Calculated properties

cubic Ir2MgTi (Fm-3m) | r2SCAN | G-modulus 126 GPa | Young's modulus of elasticity 317 GPa | negative ratio of transverse to axial strain 0.25 | density 13 g/cm3 | bulk modulus under hydrostatic loading 215 GPa | Ranganathan–Ostoja-Starzewski anisotropy index 0.02
Y8Zn (I4/mmm) | r2SCAN | shortest Y–Y bond length 3.44 angstrom | minimum Y–Zn interatomic distance 3.44 angstrom
orthorhombic CuFeO4Rh (C2221) | HSE06 | maximum absolute site-projected moment within Fe spheres 4.03 μB | maximum absolute site-projected moment within Cu spheres 0.73 μB | maximum absolute site-projected moment within O spheres 0.15 μB
rhombohedral CsF6Os (R-3m) | r2SCAN | net spin moment 0.0 Bohr magnetons per atom
orthorhombic BeO3Sr2 (Cmce) | r2SCAN | minimum Be–O interatomic distance 1.63 angstrom | minimum Sr–O interatomic distance 2.48 angstrom
Pd (Im-3m) | r2SCAN | Im ε_inter at ħω = 0.5 eV 32 | Im ε_inter at ħω = 0.75 eV 28 | Im ε_inter at ħω = 1 eV 30 | Im ε_inter at ħω = 1.25 eV 24 | Im ε_inter at ħω = 1.5 eV 20 | Im ε_inter at ħω = 2 eV 13
orthorhombic CuZn2 (Cmcm) | r2SCAN | Im ε_inter at ħω = 3 eV 20 | Im ε_inter at ħω = 5 eV 4.4
orthorhombic Ca4IrSn8 (Pmm2) | r2SCAN | density of states at the Fermi energy including spin-orbit interaction 0.52 per eV per atom
rhombohedral Cd2O6PaV (R3) | r²SCAN shifted to the HSE06 gap | long-wavelength refractive index 2.14 | electronic dielectric constant 4.60 | index of refraction n for 589 nm light 2.23 | Δn(λ → ∞) 0.035 | optical anisotropy Δn (589 nm) 0.037 | direct-transition absorption onset at α = 1 × 10⁴ cm⁻¹ 2.70 eV
orthorhombic H2LiMnO8P2 (P21212) | r²SCAN+U | magnetic ordering (Curie) temperature 47 K | molecular-field ordering temperature 64 K | asymptotic Curie temperature 64 K | magnon bandwidth W 19 meV | spin wave stiffness parameter Dsw 39 meV Å² | Aex 0.45 pJ/m
tetragonal BaIn2Y2 (P4/mbm) | r2SCAN | worst-axis ρ0λ 39.0 ×10⁻¹⁶ Ω m² | spin polarisation of the current -11 %
Ra3PbS4 (Pmmm) | r²SCAN+rVV10 | conduction-band effective mass along b 0.11 mₑ | effective electron mass in the a direction 2.1 mₑ | electron effective mass along c 27 mₑ
tetragonal Ca2Ge4MnPd3 (P-4m2) | r2SCAN | minimum Pd–Ge interatomic distance 2.50 angstrom | minimum Mn–Ge interatomic distance 2.54 angstrom | minimum Ca–Ge interatomic distance 3.23 angstrom
orthorhombic NbNiPd (Cmcm) | r2SCAN | formation energy from the elements -0.3 eV per atom
Mn2Ti3S8 (C2/m) | HSE06 | calculated direct band gap 0.67 eV
monoclinic LaSe5Y4 (C2/m) | r2SCAN | La 5d projected DOS at the Fermi level (states/eV per La atom) 0.84 | La 4f projected DOS at the Fermi level (states/eV per La atom) 0.23 | Y 4d projected DOS at the Fermi level (states/eV per Y atom) 0.78 | Se 4p projected DOS at the Fermi level (states/eV per Se atom) 0.072
cubic V2W (Fd-3m) | r2SCAN | G-modulus 101 GPa | Young's modulus of elasticity 267 GPa | negative ratio of transverse to axial strain 0.32 | density 11.3 g/cm3 | bulk modulus under hydrostatic loading 249 GPa | Ranganathan–Ostoja-Starzewski anisotropy index 0.01
AgCuZrS3 (Cmcm) | r²SCAN with spin–orbit coupling | valence-band spin splitting Δv 0.00 meV | valence-band spin-splitting coefficient α 0.00 eV Å | conduction band spin-splitting energy 0.00 meV | conduction-band spin-splitting constant α 0.00 eV Å
CaMg2Cl6·12H2O (R-3) | r²SCAN+rVV10 | electron effective mass in the ab plane 0.46 mₑ | electron effective mass along c 0.48 mₑ
monoclinic Ag3As2FeO8 (C2/m) | GW (G₀W₀@r²SCAN) | calculated energy gap 2.9 eV
tetragonal FeHfIr4Zn2 (P4/mmm) | r2SCAN | average QTAIM atomic volume of Hf 11.1 Å^3 | average QTAIM atomic volume of Fe 9.4 Å^3 | average QTAIM atomic volume of Ir 18.7 Å^3 | average QTAIM atomic volume of Zn 10.1 Å^3
monoclinic Ag2F6Mn (C2/m) | r²SCAN+U shifted to the HSE06 gap | direct-transition absorption onset at α = 1 × 10⁴ cm⁻¹ 2.99 eV | calculated onset–gap separation (E_onset − E_gap) 0.20 eV | direct-transition absorption onset at α = 10 × 10⁴ cm⁻¹ 3.11 eV | direct-transition absorption coefficient α(589 nm) 0.00 per μm | ideal solar cell efficiency for a 0.5 μm thick absorber with direct absorption only 4.5 %
Sc12C5O (C2/m) | r2SCAN | saturation magnetic polarisation Js 0.041 T | DOS spin polarization at EF 25 %
orthorhombic Ni3Se8Ta2 (Pbam) | r²SCAN shifted to the HSE06 gap | long-wavelength refractive index 3.71 | electronic dielectric constant 13.7 | index of refraction n for 589 nm light 3.70 | Δn(λ → ∞) 0.157 | optical anisotropy Δn (589 nm) 0.789 | direct-transition absorption onset at α = 1 × 10⁴ cm⁻¹ 1.19 eV